Computed values

According to rev-vdW-DF2, the reaction TiF2* → TiF* + F* on Al-terminated Al3Ti(110) precovered with 10.7 C per nm² (1.4 nm² cell) (remark: the layer has a lower arrangement that the search missed; the saddle has no imaginary mode on a rigid slab; the surface itself rearranges; counts from the reactant's rearranged layer; the top may be too high, as its layer is in a higher form than the reactant's; may include a further rebuilding of the surface; the saddle is mainly another motion than the bond's breaking) has a Ti-F bond length in the transition state (breaking bond) of 3.97 Å, a net QTAIM charge on the adsorbate in the transition state of -0.27 e and a ZPE(TS) − ZPE(reactant state) of -0.02 eV.